amorphous In-Ga-Zn-O (In:Ga:Zn = 3:1:2), O atom (neighbours Ga at 1.87 Å (which has 4 O), In at 2.21 Å (5 O), In at 2.34 Å (5 O), In at 2.52 Å (6 O); 2.53 Å from the defect) at an O vacancy holding one H (charge +1; as H on metal; the missing O was bonded to 2 In, 1 Ga and 1 Zn; nearest metals Zn at 2.0 Å, In at 2.1 Å, Ga at 2.3 Å, In at 2.5 Å and Zn at 3.2 Å); r²SCAN (remark: such values missed their lab check; a learned potential made the glass); ¹⁷O NMR quadrupolar coupling parameter C_Q: -2.32 MHz; quadrupolar asymmetry parameter η$_{Q}$: 0.54